[LDA] CsCl-type BrRb, (110) surface, 17.3 Å thick layer: surface energy γ = 0.24 J/m2
[PET-OMat-S+D3(BJ) (machine-learned potential)] CuPt-ordered GaP0.5As0.5, (11-20) surface, 8.0 Å thick layer: surface energy γ = 0.88 J/m2
[SevenNet-0 (machine-learned potential)] Al2NiRu in P4/mmm, (110) surface, 8.4 Å thick layer: surface energy γ = 1.67 J/m2
[RPBE] cubic CdSe in F-43m, (110) surface, 12.9 Å thick layer (remark: doubtful: it includes the strain energy of another functional's geometry): surface energy γ = 0.19 J/m2
[PBEsol] stishovite (O2Si), (001) surface, 6.7 Å thick layer: surface energy γ = 2.99 J/m2; vs measured: O2Si (phase not stated): mean surface energy = 0.3 J/m²
[PBEsol] β-Si3N4 in P63/m, (0001) surface, 4.4 Å film: surface energy γ = 3.04 J/m2; vs measured: Si3N4 (phase not stated): mean surface energy = 1.8 J/m² (clean powder)
[PBE] Ge2Si2TiV in F222, (110) surface, 6.3 Å thick layer: surface energy γ = 1.53 J/m2
[PBE] HfMoN2 in P-6m2, (11-20) surface, 7.4 Å thick layer (remark: doubtful: it includes the strain energy of another functional's geometry): surface energy γ = 1.43 J/m2
[PET-OMAD-S (machine-learned potential)] Te in Cmmm, (100) surface, 11.3 Å film: surface energy γ = 0.32 J/m2
[PBE] zinc-blende InP in F-43m, (110) surface, 8.3 Å film (remark: doubtful: it includes the strain energy of another functional's geometry): surface energy γ = 0.58 J/m2; vs measured: surface energy = 0.86 J/m² ((110) face, fracture surface energy)
[r2SCAN] B2Ta3 in P4/mbm, (100) surface, 12.4 Å thick layer (remark: doubtful: it includes the strain energy of another functional's geometry): surface energy γ = 3.49 J/m2
[PBE+rVV10L] AlCu in R-3m, (10-10) surface, 6.3 Å thick layer (remark: doubtful: it includes the strain energy of another functional's geometry): surface energy γ = 1.20 J/m2